First-principles data

Within PET-MAD-S 1.6 (machine-learned potential), GaLiCs₂H₆ (P-3m1) is found to have a formation energy per atom of -0.23 eV atom⁻¹.

indium metaphosphate (Cc) was studied in PBE+D3 (remark: doubtful: it includes the strain energy of another functional's geometry), where its formation energy per atom equals -2.04 eV atom⁻¹.

Within DFT (PBEsol), Ga₃Al₂ScAs₆ (P31m) is found to have a formation energy per atom of -0.40 eV atom⁻¹.

AlGa₃In₂Sb₆ (Pm) was studied in SevenNet-0 (machine-learned potential), where its formation energy per atom equals -0.13 eV atom⁻¹.